First-principles data

- LiIrIn2 in Fm-3m, (111) surface: DFT-r2SCAN surface energy per unit area 0.89 J m⁻²